Calculated properties

- Ni7GaAs2 [I4/mmm], -1% biaxial strain in the (001) plane: PBEsol+DMFT largest lasting moment of a d shell in the paramagnet 0.071 μB, largest instantaneous moment of a d shell 0.995 μB, mass enhancement of the quasiparticles 1.366